| Crystal | Method | Remark | Result | expt. |
|---|---|---|---|---|
| TiSi2/GaAs(110) | r2SCAN with HSE06 band edges | this method failed a lab check: a barrier's change between two contacts on one III–V crystal; this method failed a lab check: a barrier's change between two nitrides or other such compounds on Si or Ge | electron barrier 0.571 eV; hole barrier 0.654 eV | TiSi2 on GaAs: Schottky barrier for electrons 0.76 eV (after RTA, ideality factor 1.09) |
| Na/AlAs(001) | r2SCAN with HSE06 band edges | this method failed a lab check: a barrier's change between two contacts on one III–V crystal; this method failed a lab check: a barrier's change between two nitrides or other such compounds on Si or Ge | electron barrier 0.602 eV; hole barrier 1.39 eV | - |
| P6/mmm YSi2(10-10) on Pm-3m SrTiO3(100), fit 4 | r2SCAN+rVV10 with HSE06 band edges | this method failed a lab check: a barrier's change between two metals on one substrate | electron barrier 0.163 eV; hole barrier 3.17 eV | - |
| CsGeI3(11-20) contacted by ScPt3(100), fit 2 | r2SCAN+rVV10 with HSE06 band edges | this method failed a lab check: a barrier's change between two metals on one substrate | electron barrier 1.44 eV; hole barrier -0.371 eV | - |
| cubic perovskite-structured KMgF3(110) covered by Ti(0001) | r2SCAN+rVV10 with HSE06 band edges | - | electron barrier 2.57 eV | - |
| R-3m Sb(0001) on Pna21 ZnSiN2(010) | r2SCAN+rVV10 with HSE06 band edges | this method failed a lab check: a barrier's change between two metals on one substrate | electron barrier 2.54 eV; hole barrier 2.34 eV | - |
| SrBi2O4(100) contacted by Ag2F(01-11) | r2SCAN+rVV10 with HSE06 band edges | this method failed a lab check: a barrier's change between two metals on one substrate | electron barrier 1.87 eV; hole barrier 1.66 eV | - |
| Zr2Si/Si(001) | r2SCAN with HSE06 band edges | - | electron barrier 0.381 eV; hole barrier 0.738 eV | - |
| HfC/GaP(110) | r2SCAN with HSE06 band edges | this method failed a lab check: a barrier's change between two contacts on one III–V crystal; this method failed a lab check: a barrier's change between two nitrides or other such compounds on Si or Ge | electron barrier 0.951 eV; hole barrier 1.28 eV | - |
| LiI(100) contacted by Ti(0001), fit 2 | r2SCAN+rVV10 with HSE06 band edges | this method failed a lab check: a barrier's change between two metals on one substrate | electron barrier 1.02 eV; hole barrier 3.95 eV | - |
| R-3m PtCoO2(01-12) on F-43m InSb(110) | r2SCAN+rVV10 with HSE06 band edges | this method failed a lab check: a barrier's change between two metals on one substrate | electron barrier -0.227 eV; hole barrier 0.315 eV | - |
| Y2MoO6(110) contacted by Au(111) | r2SCAN+rVV10 with HSE06 band edges | this method failed a lab check: a barrier's change between two metals on one substrate | electron barrier 0.556 eV; hole barrier 2.78 eV | - |
| Fm-3m Ag(111) on R-3m Ba3Nb2O8(0001), fit 2 | r2SCAN+rVV10 with HSE06 band edges | this method failed a lab check: a barrier's change between two metals on one substrate | electron barrier 2.95 eV; hole barrier 3.24 eV | - |
| NiFe2O4(100) [spinel (110)] contacted by Au(110) | r2SCAN+rVV10 with HSE06 band edges | this method failed a lab check: a barrier's change between two metals on one substrate | electron barrier 1.06 eV; hole barrier 1.45 eV | - |
| I4/mmm In(001) on P42/mnm SnO2(110) | r2SCAN+rVV10 with HSE06 band edges | this method failed a lab check: a barrier's change between two metals on one substrate | electron barrier -0.372 eV; hole barrier 3.23 eV | - |
| Fm-3m Pd(111) on P63/mmc Na3Sb(0001) | r2SCAN+rVV10 with HSE06 band edges | this method failed a lab check: a barrier's change between two metals on one substrate | electron barrier 0.0948 eV; hole barrier 0.793 eV | - |
| AlN(10-10) contacted by NbRu(111), fit 2 | r2SCAN+rVV10 with HSE06 band edges | this method failed a lab check: a barrier's change between two metals on one substrate | electron barrier 2.74 eV; hole barrier 2.90 eV | - |
| SrO-terminated cubic perovskite-structured SrTiO3(001) covered by CoAl(110) | r2SCAN+rVV10 with HSE06 band edges | - | electron barrier 1.13 eV | - |
| monoclinic HfO2(10-1) contacted by Mo(110) | r2SCAN+rVV10 with HSE06 band edges | this method failed a lab check: a barrier's change between two metals on one substrate | electron barrier 1.78 eV; hole barrier 3.89 eV | - |
| Pbcn Mo2C(101) on P21/m V2O5(001) | r2SCAN+rVV10 with HSE06 band edges | this method failed a lab check: a barrier's change between two metals on one substrate | electron barrier 0.296 eV; hole barrier 2.54 eV | - |
| Ge(110) contacted by Ta(110) | r2SCAN+rVV10 with HSE06 band edges | this method failed a lab check: a barrier's change between two metals on one substrate | electron barrier 0.558 eV; hole barrier 0.113 eV | Ta on Ge: Schottky barrier for electrons 0.552 eV (n-type, sputtered, no nitrogen) |
| Fm-3m Au(111) on R-3c CaCO3(10-11) | r2SCAN+rVV10 with HSE06 band edges | this method failed a lab check: a barrier's change between two metals on one substrate | electron barrier 4.55 eV; hole barrier 2.58 eV | - |
| Ni(001) on LiTaO3(10−10) (lithium niobate structure) | r2SCAN+rVV10 with HSE06 band edges | - | electron barrier 1.61 eV | - |
| wolframite-structured ZnWO4(010) covered by Ru(0001) | r2SCAN+rVV10 with HSE06 band edges | - | electron barrier 0.534 eV | - |